Computed values

At the r2SCAN+rVV10//rev-vdW-DF2 level, the reaction Ru(CH3CH(CH2)CH3)Cl3* → Ru(CH3C(CH2)CH3)Cl3* + H* on Al/Ru-terminated RuAl(110) (remark: this method puts whole depositions too far uphill; the slab's lower magnetic state isn't used) shows a surface reaction energy ΔE, each adsorbate in its own cell of -0.28 eV.
At the HSE06 level, a pair made of aluminum-site magnesium and oxygen-site fluorine (MgAl–FO) in corundum (aluminum oxide) (charge -1, spin 1/2, about C1 symmetry, nucleus: Mg with 1 F at 1.94 Å and 5 O at 1.95 to 2.16 Å, part of the defect, 3.49 Å from the atom with the most spin) (remark: this charge is never the stable one) shows a magnesium-25 quadrupole coupling constant eQV_zz/h of 7.47 MHz, an electric field gradient asymmetry parameter of 0.68, a spin density integrated over the atom's Voronoi cell of 0.051 electrons, a s contribution to the site's PAW-sphere spin magnetisation of 0.005 electrons, a p contribution to the site's PAW-sphere spin magnetisation of 0.004 electrons and a d-orbital spin population in the atom's PAW sphere of 0.001 electrons.
According to rev-vdW-DF2//r2SCAN+rVV10, the removal of one surface atom as NH3(g) on GaN(10-10), with one NH2 on each top Ga and one H on each top N, after adsorbing 6.1 HCl per nm² (0.99 nm² cell) (remark: not checked against measurements; an upper bound) has an E_removal (easiest site found, any ligands from the surface) of 0.64 eV.
At the r2SCAN+rVV10 level, the reaction Si2H6(g) → SiH3* + SiH3* (dissociative adsorption; SiH3 goes to the In atom and SiH3 to the P atom) at two top atoms that face each other across a trough (bare In and bare P) on bare InP (110) surface (1.47 nm² supercell) (remark: its k-points omit Γ, so the gap may be too wide) shows an ε_HOMO of the starting slab relative to the vacuum level of -5.61 eV and an energy of the slab's lowest unoccupied state relative to the vacuum level before reaction of -3.66 eV.